Simulation summary

Si on Hf's site in a stack of monoclinic HfO2(010) between Mo(110) electrodes with 5.6 more O per nm², 3.1 Å from the electrode's outer plane at interface 1, in the monoclinic HfO2, at a site bonded to 7 O, 9.4×10¹³ per cm² / DFT-PBEsol (remark: one site in one model; includes another atom's leaving its site; not checked against measurements) / formation energy at the electrode Fermi level, referenced to Si and hcp Hf: 3.51 eV
interstitial O in a TiN(001)/a-HfO<sub>2</sub>/TiN(001) stack, 6.3 Å from the outermost electrode plane at interface 1, in a-HfO<sub>2</sub>, 8.6×10¹³ cm⁻² / DFT-r2SCAN (remark: one site in one model; includes a wider rearrangement of the stack; a lone defect's would differ; only one void was searched; not checked against measurements) / formation energy at the metal gate Fermi level, chemical potential from O<sub>2</sub> molecules: -4.01 eV
interstitial O in a TiN(001)/a-ZrO<sub>2</sub>/TiN(001) stack, interface 1, 1.9 Å from the electrode's surface plane, 8.6×10¹³ /cm² / LAK (remark: one site in one model; includes another atom's leaving its site; includes a wider rearrangement of the stack; not checked against measurements) / formation energy at the metal gate Fermi level, chemical potential from O<sub>2</sub> molecules: -6.06 eV
O on N's site in a stack of orthorhombic Hf0.5Zr0.5O2 between TiN(111) electrodes with 5.6 more O per nm², 1.1 Å into the electrode, measured from interface 1, bonded to 6×Ti, 6.3×10¹³/cm² / DFT-r2SCAN (remark: one site in one model; not checked against measurements) / E<sub>form</sub> (E<sub>F</sub> = electrode Fermi level, μ referenced to molecular O<sub>2</sub> and N<sub>2</sub>): -1.26 eV